Formula	Symmetry	Case	Theory	Remark	Result
free-standing (001) slab of polar orthorhombic (Pca21) Hf0.5Zr0.5O2 with 12 cation layers	-	polar axis c, Hf and Zr in alternate planes, with 1 × (F⁻ added on the positive face and O replaced by F on the negative face) per 26 Å² cell	r2SCAN+rVV10	not checked against measurements	surface energy (mean of both faces, relative to the crystal and free HF and H2O at 0 K) 1.28 J/m²; energy relative to the bulk monoclinic (P21/c) phase and free HF and H2O at 0 K 215.0 meV per cation; energy of the crystal that it was cut from relative to the bulk monoclinic (P21/c) phase 39.3 meV per cation; vacuum level at the polarization's positive face minus that at its negative face -0.49 eV
nickel silicide Ni2Si	Pnma, orthorhombic	(011)-oriented surface, outer planes as cut: Ni2/Ni2/Si2/Si2 at depths of 0.0/0.9/1.0/1.9 Å, axes: 5.0 × 3.7 × 7.0 Å	optB88-vdW//rev-vdW-DF2	not checked against measurements	surface energy 2.22 J/m²
a free-standing (10-10) film of 6 cation layers cut from α (corundum, R-3c) Al2O3	-	indexed on a 4.8 × 4.8 × 13.0 Å cell, bare	r2SCAN+rVV10	not checked against measurements	surface energy (mean of both faces) 2.64 J/m²; energy relative to the bulk α (corundum, R-3c) phase 844.0 meV per cation; magnitude of the difference between its faces' vacuum levels 0.00 eV
free-standing α-Ga2O3 in the corundum structure (R-3c, (10-10) slab, thickness = 7 cation layers)	-	indexed on a 5.0 × 5.0 × 13.4 Å cell, bare	one-shot HSE06 on r2SCAN+rVV10 orbitals and geometries	not checked against measurements	surface energy (mean of both faces) 1.54 J/m²; energy relative to the bulk β (C2/m) phase 532.3 meV per cation; energy of the crystal that it was cut from relative to the bulk β (C2/m) phase 72.4 meV per cation
slab model of the antipolar orthorhombic Pbca ZrO2 (001) surface (free-standing, 6 cation layers)	-	indexed on a 10.1 × 5.3 × 5.1 Å cell, in-plane lattice relaxed, with areas as cut, bare	PBEsol on r2SCAN+rVV10 geometries	not checked against measurements	surface energy (mean of both faces) 1.68 J/m²; energy relative to the bulk monoclinic (P21/c) phase 502.8 meV per cation; energy of the crystal that it was cut from relative to the bulk monoclinic (P21/c) phase 41.0 meV per cation; magnitude of the difference between its faces' vacuum levels 0.00 eV
a free-standing (001) film of 6 cation layers cut from polar orthorhombic (Pca21) HfO2	-	polar axis c, 1×2 cell, with 2 × (OH⁻ added on the positive face and H⁺ added on the negative face) per 52 Å² cell	LDA on r2SCAN+rVV10 geometries	not checked against measurements	surface energy (mean of both faces, relative to the crystal and free H2O at 0 K) 1.31 J/m²; energy relative to the bulk monoclinic (P21/c) phase and free H2O at 0 K 406.8 meV per cation; energy of the crystal that it was cut from relative to the bulk monoclinic (P21/c) phase 48.6 meV per cation
substrate-free brookite-type TiO2 film ((100) orientation, 6 cation layers)	-	indexed on a 9.2 × 5.4 × 5.1 Å cell, with 1 × (O replaced by 2 F) on each face per 28 Å² cell	PBEsol on r2SCAN+rVV10 geometries	not checked against measurements	surface energy (mean of both faces, relative to the crystal and free HF and H2O at 0 K) 0.11 J/m²; energy change from the bare film (per O replaced by 2 F, taking up HF and giving off H2O, negative if favorable) -1.562 eV; magnitude of the difference between its faces' vacuum levels 0.00 eV
4-cation-layer free-standing (100) slab of NaCl-type MgO (Fm-3m)	-	bare	r2SCAN on r2SCAN+rVV10 geometries	not checked against measurements	surface energy (mean of both faces) 1.10 J/m²; energy relative to the bulk rock salt (Fm-3m) phase 299.8 meV per cation; magnitude of the difference between its faces' vacuum levels 0.00 eV
a free-standing (001) film of 6 cation layers cut from rutile (P42/mnm) GeO2	-	bare	HSE06 on r2SCAN+rVV10 geometries	not checked against measurements	surface energy (mean of both faces) 2.10 J/m²; energy relative to the bulk rutile (P42/mnm) phase 845.6 meV per cation; magnitude of the difference between its faces' vacuum levels 0.00 eV
intermetallic Al3Ta	I4/mmm, tetragonal	(101)-oriented surface, outer planes as cut: Al/Al/Ta/Al at depths of 0.0/0.9/1.8/2.6 Å, axes: 3.8 × 3.8 × 8.6 Å	r2SCAN+rVV10//rev-vdW-DF2	not checked against measurements	surface energy (at mid-range chemical potentials) 2.19 J/m²
NiSi	Pnma	(111) surface, outer planes as cut: Si/Si/Ni/Si at depths of 0.0/0.1/0.2/0.4 Å, axes: 5.2 × 3.4 × 5.6 Å	r2SCAN+rVV10//rev-vdW-DF2	not checked against measurements	surface energy (at mid-range chemical potentials) 2.33 J/m²
niobium silicide NbSi2	P6422, hexagonal	(10-10)-oriented surface, outer planes as cut: Si2/Si/Nb2/Si at depths of 0.0/0.7/1.4/2.2 Å	optB88-vdW//rev-vdW-DF2	not checked against measurements	surface energy (at mid-range chemical potentials) 2.00 J/m²